Calculated properties

We ran r2SCAN+rVV10 on a Co atom (bonded to 7 C, and to 2 Ir of the surface) of intact adsorbed CoCp(CO)2 on bare Ir(111) (coverage 0.98 per nm²) (remark: partly dissociated, with a bond stretched by over 18%; at best metastable, as a reacted form is lower) and found that its length of the shortest cobalt–carbon bond is 1.93 angstrom, its max. Co-C bond distance is 2.16 angstrom, its minimum Co–Ir bond distance to the substrate is 2.50 angstrom, its max. Co-Ir bond length (adsorbate-substrate) is 2.98 angstrom and its Δz above the uppermost heavy atom of the adsorbate-free surface is 2.2 angstrom. We ran DFT (r2SCAN) on the In–vacancy pair in C (Fd-3m) (minimum-energy geometry along the jump path) (remark: this method missed its lab check) and found that its relaxation volume in charge state +1 with the Fermi level at the valence band maximum is 9.3 Å3 and its relaxation volume ΔV_rel of the +1 charge state, Fermi energy at the conduction band edge is 10.1 Å3. We ran HSE06 on r2SCAN geometries on an O atom (bonded to 1 Ga and 3 Zn; 3.51 Å from the defect) at interstitial H (charge +1; as a hydroxyl; nearest metals Ga at 2.3 Å, Zn at 2.3 Å, Ga at 2.4 Å, Ga at 2.6 Å and Zn at 2.8 Å) in amorphous gallium-zinc oxide (1:1 Ga:Zn) (remark: such values missed their lab check; a learned potential made the glass) and found that its electric quadrupole coupling constant C_Q of the O-17 nucleus is 3.06 MHz. When the reaction O-H* + SiH3Me → O-SiH2Me* + H2 (SiH3Me = methylsilane) on a-HfO2 with a surface OH coverage of 6.7 per nm² (supercell area of 1.19 nm²) is calculated with optB88-vdW//r2SCAN+rVV10 (remark: r2SCAN+rVV10 missed its lab check on barriers; one patch of a glass that a learned potential made; other bonds change too), the activation barrier relative to the adsorbed state is 0.83 eV and the apparent activation energy relative to the separated reactants is 0.19 eV. We ran DFT (r2SCAN) on an extra Cl atom in amorphous Ti35Si22N43 (mean over cells) (remark: not checked against measurements; a most stable site has a host atom moved to another place, and a lower one may have been missed; the glass itself settled at a site, which makes this unsure; a learned potential made the glass) and found that its zero-point correction to the solution energy at the most stable site (from Cl2 gas) is 0.02 eV. We ran PBEsol (partly with r2SCAN force constants) + T-matrix and Boltzmann transport on a vanadium-for-In substitution in InP (charge state 0, 2 unpaired spins, defect concentration 1e20 cm⁻³) (remark: the same calculation in r2SCAN missed its lab check; leaves out scattering by the defect's spin or reorientation) and found that its suppression of the phonon thermal conductivity at 300 K is 47 % and its additional thermal resistivity at 300 K is 17 m K/kW. We ran ωB97X-D3(BJ) on the product complex for the gas-phase silylation reaction MoCl4 + Si2H6 → Mo(SiH3)Cl3 + SiH3Cl (2S+1 = 3) and found that its entropy difference ΔS vs. free reactants (298 K, 1 bar) is -138.5 J/(mol K), its Hirshfeld charge of the first reactant fragment is -0.10 e and its total spin population on the atoms of the first reactant is 1.97. We ran DFT (PBEsol) on P42/nmc tetragonal HfO2, Mg on 3.12% of cation sites, compensating O vacancies on 1.56% of O sites (polar-phase (111) in-plane lattice, ε_∥ = -1%, this phase in its lowest-energy epitaxial orientation, single quasirandom Hf31MgO63 supercell) (remark: not checked against measurements; the tetragonal cell is distorted, and is tetragonal only on average) and found that its smallest of the three pseudocubic lattice parameters is 5.069 angstrom, its intermediate-length cell edge in the pseudocubic setting is 5.069 angstrom and its longest edge of the pseudocubic cell is 5.123 angstrom. We ran r2SCAN + Boltzmann transport with a constant relaxation time on LaCuGe2 (Cmcm) (after r2SCAN structural relaxation, unit cell with c < a < b) (remark: this method missed its lab check on Hall coefficients for a constant mean free path; the mean Hall coefficient's sign depends on the scattering that is assumed; so anisotropic that a polycrystal's value can lie far from the mean) and found that its 295 K ordinary Hall coeff. (low field, B along a, − for electrons, + for holes) is 1.55 ×10⁻¹⁰ m³/C, its ordinary R_H at 295 K (H ∥ b, low-field limit, negative if electron-like) is 1.93 ×10⁻¹⁰ m³/C, its ordinary weak-field Hall coefficient at 295 K with the field along the c axis (negative for electron-like carriers) is 0.142 ×10⁻¹⁰ m³/C and its low-field ordinary Hall constant at 295 K, averaged over field directions (positive if hole-like) is 1.21 ×10⁻¹⁰ m³/C. We ran HSE06 ΔSCF on r2SCAN+rVV10 geometries on an Al atom (bonded to O and 2 C, and to 3 O of the surface) of intact adsorbed AlMe2(OiPr) on bare (0001) surface of α-Al2O3 (coverage 0.73 × 10¹⁴ cm⁻²) (remark: its lab check passed, but had no case like this; its calibration, in a metal, may not carry over; at best metastable, as a reacted form is lower) and found that its binding energy E_b of the aluminum 2p3/2 level with respect to the vacuum level of the surface without adsorbates (calibrated to one measured line) is 79.87 eV. We ran TASK on interstitial H near the a-HfO2/a-InGaZn4O7 interface (within amorphous InGaZn4O7, 6.4 Å off interface 2, attached to 1 O in charge state q = +1, to 1 Ga in charge state q = -1) (remark: one site in one model; one charge is only metastable; the same calculation in HSE06 missed its lab check) and found that its thermodynamic transition level ε(+1/0) relative to the valence band maximum of amorphous InGaZn4O7 is 4.89 eV. When the reaction Mo(NtBu)2(NMe2)2 → Mo(NtBu)(NMe2)2* + NtBu* (Mo(NtBu)2(NMe2)2 = bis(tert-butylimido)bis(dimethylamido)molybdenum) at a full inhibitor layer of pyridine (bound by pyridine → C5H4N* + ½ H2; 4.7 per nm²) on bare (110) face of tungsten (lateral cell area 1.48 nm², under 10 Pa of gas) is calculated with transition-state theory on rev-vdW-DF2//r2SCAN+rVV10 (remark: not checked against measurements; a surface atom is drawn up, over an unknown barrier; from a constrained structure, not a true saddle; the final products' energy is unknown; with estimated vibrations), the common logarithm of the net per-site reaction rate in s⁻¹ at 150 °C, competition from other reactions ignored is -72.6, the common logarithm of the net per-site reaction rate in s⁻¹ at 250 °C, competition from other reactions ignored is -60.0 and the common logarithm of the net per-site reaction rate in s⁻¹ at 350 °C, competition from other reactions ignored is -51.4. We ran rev-vdW-DF2 on atomic P on the Si-terminated tetragonal MoSi2(112) surface (1.2 P atoms/nm², most stable site) and found that its h_P above the clean-surface top atomic plane is 1.17 angstrom, its shortest P–Si distance is 2.20 angstrom, its shortest P–Mo distance is 2.64 angstrom and its Bader charge of the phosphorus atom is -1.00 e. We ran RPBE//rev-vdW-DF2 on AlHF adsorbed on Al-terminated RuAl(100) (remark: the same calculation in rev-vdW-DF2 missed its lab check) and found that its formation energy relative to Al(s) and HF(g) is -1.70 eV. When the gas-phase dissociation RuMeF2 → RuMeF + F is calculated with CCSD(T)//ωB97X-D3(BJ) (remark: not checked against measurements), the dissociation energy at 0 K is 4.68 eV. When P42/nmc tetragonal HfO2, Sm on 12.5% of cation sites, compensating O vacancies on 3.12% of O sites (fully relaxed, single Hf28Sm4O62 SQS) is calculated with DFT (r2SCAN) (remark: the same calculation in r2SCAN+rVV10 missed its lab check; the tetragonal cell is distorted, and is tetragonal only on average; nearer to cubic than to tetragonal), the energy difference from the polar Pca2_1 phase, E − E(Pca2_1) is -9.8 meV per formula unit. We ran DFT (r2SCAN) on interstitial C in β-Si3N4 (P63/m) (net spin 1 μB at charge +3 and 0 μB at charge +2, in a metastable form at charge +2) and found that its mass-weighted atomic displacement between the relaxed +3 and +2 charge states is 1.56 amu^½ Å and its largest atomic displacement between the +3 and +2 charge states is 0.22 angstrom. We ran ωB97M-V//ωB97X-D3(BJ) on the gas-phase dissociative electron attachment e⁻ + GeCl3(OtBu) → GeCl2(OtBu)⁻ + Cl (remark: not checked against measurements) and found that its thermodynamic energy threshold E_thr at 0 K is 0.38 eV. When the clean p(2×2)-reconstructed Ge(100) surface with asymmetric (buckled) dimers after uptake of 3.1 HBr/nm² (cell area 1.28 nm²) is calculated with HSE06//r2SCAN+rVV10 (remark: r2SCAN+rVV10 missed its lab check on level shifts), the E_VBM − E_vac for the upper half of the slab is -6.04 eV and the CBM of the slab's upper half vs. vacuum is -4.26 eV. When H interstitial in 1:3:6 (In:Ga:Zn) amorphous In-Ga-Zn oxide (in charge state +1, bonded as H–O(Zn)2(In) with O–Zn 2.03, 2.12 Å and O–In 2.28 Å, next O 1.74 Å from H) is calculated with DFT (r2SCAN) (remark: a learned potential made the glass; this method's wavenumbers just missed their lab check), the O-H stretching mode frequency (harmonic) is 3053 cm⁻¹, the O–H bond distance is 1.001 angstrom and the q_Bader(H) is 0.62 e. When Ru(cymene)(chd) adsorbed on Ru(0001) precovered with 5.0 H per nm² (1.59 nm² cell, chd: 1,3-cyclohexadiene, cymene: p-cymene) is calculated with rev-vdW-DF2 (remark: the search may have missed a lower arrangement of the layer), the total net Bader charge summed over the adsorbate atoms is -0.07 e, the ΔΦ_ads is -1.36 eV and the harmonic ν_max of the adsorbate is 3082 cm⁻¹. We ran scalar-relativistic LDA on the isolated neutral Si–Sr diatomic system (lowest-energy electronic solution found, vs. two non-interacting atoms) (remark: not checked against measurements) and found that its interaction energy ΔE_int at 0.5 Å is 1083.2 eV, its interaction energy ΔE_int at 0.6 Å is 608.4 eV, its interaction energy ΔE_int at 0.7 Å is 369.1 eV, its interaction energy ΔE_int at 0.8 Å is 240.7 eV, its interaction energy ΔE_int at 0.9 Å is 163.7 eV and its interaction energy ΔE_int at 1 Å is 112.2 eV. When the reaction O-SiMe2(NMe2)* + OH → O-SiMe(NMe2)(CH2)* + H2O (hydrogen abstraction by a radical; following O-H* + SiMe2(NMe2)2 → O-SiMe2(NMe2)* + HNMe2; the grafted Si is bonded to one O of the surface) on OH-terminated α-cristobalite SiO2(101), 4.9 single SiOH/nm² (surface supercell of 1.63 nm²) is calculated with ωB97M-V//r2SCAN+rVV10 (remark: not checked against measurements), the overall reaction energy, from separated reactants to separated products is -0.67 eV, the energy change from separated reactants to products still adsorbed on the surface is -0.81 eV and the desorption energy E_des (gaseous product) is 0.14 eV. When a P-for-Ga substitution in GaAs (charge +1, spin 1/2, about C3v symmetry, nucleus: P with 4 As at 2.42 to 2.46 Å, part of the defect, 2.46 Å from the atom with the most spin) is calculated with hybrid DFT (HSE06), the net spin within the atom's Voronoi cell is 0.084 electrons, the local s-channel spin population (PAW-sphere projection) is 0.128 electrons, the p-projected spin magnetization within the atom's PAW sphere is -0.024 electrons and the atomic d spin population ρ_d (PAW sphere) is 0.001 electrons.